Compound & Case & Theory & Remark & Result \\
\hline
the reaction RhCp(CO)2* → Rh(cyclo[CCHCHCHCH])(CO)2* + H* on Rh(111) precovered with 7.6 CO per nm² & 1.57 nm² cell & r2SCAN+rVV10//rev-vdW-DF2 & the same calculation in rev-vdW-DF2 missed its lab check on clean surfaces' barriers; the slab's lower magnetic state isn't used & E_TS − E_IS, with the adsorbed reactant as initial state 1.23 eV; E_TS − E(gas-phase reactant) -2.18 eV; E_TS(covered) − E_TS(clean), both relative to the gas phase 1.03 eV \\
Ir(hfac)(CO)2* → Ir(CF3C(O)CC(CF3)O)(CO)2* + H* on Ir(111) with 5.6 NH nm⁻² preadsorbed & 1.61 nm² cell, hfac: hexafluoroacetylacetonate & optB88-vdW//rev-vdW-DF2 & the same calculation in rev-vdW-DF2 missed its lab check on clean surfaces' barriers; the layer rearranges into a lower form than its reference; the layer has a lower arrangement that the search missed; the barrier may be too high, as the path starts above the reactants' lowest state; counts from the reactant's rearranged layer; the top may be too high, as its layer is in a higher form than the reactant's; the search may have missed a lower arrangement of the layer & E_TS − E_IS, with the adsorbed reactant as initial state 2.14 eV \\
SiCl4* → SiCl3* + Cl* over Si-terminated TaSi2(10-12) in the presence of 3.9 N(CH3)2 per nm² & cell cross-section 1.53 nm^2 & optB88-vdW//rev-vdW-DF2 & the same calculation in rev-vdW-DF2 missed its lab check on clean surfaces' barriers; the barrier may be too low, as DFT didn't follow the whole path & E_TS − E_IS, with the adsorbed reactant as initial state 1.16 eV; E_TS − E(gas-phase reactant) 0.62 eV \\
reaction Cu(acac)2* → Cu(acac)* + acac* on the Al-terminated θ-CuAl2(001) surface predosed with 1.6 CH3CH(CH2)CH3 per nm² & 1.83 nm² cell, acac: acetylacetonate & optB88-vdW//rev-vdW-DF2 & the same calculation in rev-vdW-DF2 missed its lab check on clean surfaces' barriers; the surface itself rearranges; a bond is so stretched that an adsorbate may be little more than its pieces; the layer rearranges into a lower form than its reference; an adsorbed state may be short-lived; it may split as it lands; counts from the reactant's rearranged layer & E_TS − E_IS, with the adsorbed reactant as initial state 0.04 eV \\